Crystal	Symmetry	expt.	Method	Bulk modulus K [GPa]
NiAgCu2	R3m	-	MACE-MPA-0 (machine-learned potential)	125
K3InBr4	I4/mmm	-	r2SCAN	17
Fe2CoNi5	Cmmm	-	MEAM (force field)	192
KRb3Al4As4O2	P1	-	SevenNet-0+D3(BJ) (machine-learned potential)	24
La3Al2Ge4	C2/m	-	PET-OMAD-S (machine-learned potential)	70
β-disodium disulfide	-	-	PBEsol	28
Hf4Pt4AlInSb2	I-4	-	PET-OMat-S (machine-learned potential)	138
rock-salt calcium monoselenide	-	bulk modulus 49 GPa (rock-salt)	r2SCAN	52